Task: estimate the r²SCANh result for Sr24Sn3SiO32 (Pm-3m).
Answer: calculated band-gap energy 3.1 eV

Task: estimate the HSE06 result for Ag8Pd(BC4N4)7(CN)4 (P1).
Answer: calculated band-gap energy 0.1 eV